Calculated properties

1. P63/mmc Cd(10-11) on F-43m AlSb(110): r2SCAN+rVV10 with HSE06 band edges (remark: this method failed a lab check: a barrier's change between two metals on one substrate) Schottky barrier to the conduction band 1.00 eV, Schottky barrier to the valence band 0.550 eV
2. Ru(0001)/t-ZrO2(101) contact: r2SCAN+rVV10 with HSE06 band edges (remark: this method failed a lab check: a barrier's change between two metals on one substrate) Schottky barrier to the conduction band 1.90 eV, Schottky barrier to the valence band 3.79 eV
3. amorphous Si0.6Al0.4O1.1N0.47 on 4H-SiC: r2SCAN with hybrid band edges (remark: a learned potential made the glass; this method failed a lab check: barrier for electrons) electron barrier height 1.72 eV
4. Pd3Te2(010)/cubic ZnS(110) contact: r2SCAN+rVV10 with HSE06 band edges (remark: this method failed a lab check: a barrier's change between two metals on one substrate) Schottky barrier to the conduction band 1.67 eV, Schottky barrier to the valence band 1.74 eV
5. In(110)/Rb2PtC2(10-10) contact: r2SCAN+rVV10 with HSE06 band edges (remark: this method failed a lab check: a barrier's change between two metals on one substrate) Schottky barrier to the conduction band 1.16 eV, Schottky barrier to the valence band 0.324 eV
6. Nb2GaC(0001)/AlN(11-20) contact, fit 3: r2SCAN+rVV10 with HSE06 band edges (remark: this method failed a lab check: a barrier's change between two metals on one substrate) Schottky barrier to the conduction band 2.30 eV, Schottky barrier to the valence band 3.35 eV
7. Pd(001) in contact with KBr(110): r2SCAN+rVV10 with HSE06 band edges Schottky barrier to the conduction band 2.35 eV
8. P63/mmc Ti2GaC(0001) on R-3c InF3(10-14), fit 2: r2SCAN+rVV10 with HSE06 band edges (remark: this method failed a lab check: a barrier's change between two metals on one substrate) Schottky barrier to the conduction band 0.0328 eV, Schottky barrier to the valence band 6.40 eV